A surface Ga atom (bonded to 3 O, and to N of the adsorbate; 1.4 Å below the adsorbate-free surface's top heavy atom) beside the adsorbed product of the step O-H* + O-Hf(NEtMe)3* → (O)2Hf(NEtMe)2* + HNEtMe (earlier: Hf(NEtMe)4 binds at O-H and loses NEtMe as HNEtMe) on amorphous InGaZnO4 with 6.9 OH per nm² (coverage 0.86 per nm²) was studied in PBEsol ΔSCF on r2SCAN+rVV10 geometries (remark: its lab check passed, but had no case like this; one small patch, and a learned potential made the glass; the surface is metastable, as it has a lower form; its calibration, in a metal, may not carry over; the product may have lower forms), where its core-level Ga 2p3/2 binding energy (from the vacuum level of the adsorbate-free surface, calibrated to one measured line) equals 1122.40 eV.